Calculations on a Ga atom occupying a Zn lattice site in La2ZnPtO6 (space group C2/m, monoclinic) (on 1 of 4 sublattice sites) with r²SCANh (remark: doubtful) yield a computed largest E_g near the Fermi energy of 1.818 eV, a total magnetic moment per cell of 0.500 μ_B and a maximum spin magnetic moment on a single atom of 0.150 μ_B. Calculations on a neutral H interstitial defect in ordered Hf0.5Zr0.5O2 (space group I4_1/a, tetragonal) (24 atoms per supercell) with LDA yield a computed largest E_g near the Fermi energy of 3.804 eV and a computed E_gap (HOMO-LUMO) of 0.000 eV.